| formula | system | method | reaction entropy at 298 K and 1 bar [J/(mol K)] | zero-point contribution to the reaction enthalpy [kJ/mol] |
|---|---|---|---|---|
| gas-phase protolysis Co(EtCp)2 + CH3OH → Co(CH3O)(EtCp) + EtCpH | EtCpH: 1-ethylcyclopentadiene | ωB97X-D3(BJ) | 63.6 | -3.5 |
| reaction of GaF$_3$ with HBr to form GaBrF$_2$ and HF in the gas phase | - | ωB97X-D3(BJ) | 6.3 | 5.3 |